First-principles data

At the PBEsol on HSE06 geometries level, Ga on Hf's site next to N on O's site in HfZrO4 (space group Pc) (polar orthorhombic phase, Hf and Zr in alternate (001) planes, charge +1, spin 1/2, on the O site with 2 Hf and 1 Zr at a mean 2.11 Å, about C1 symmetry, nucleus: Zr with 7 O at 2.04 to 2.31 Å, 3.08 Å from the atom with the most spin) (remark: the isotropic part lacks core polarization) shows a ⁹¹Zr dipolar hyperfine term T (A∥ = a_iso + 2T) of -3.44 MHz.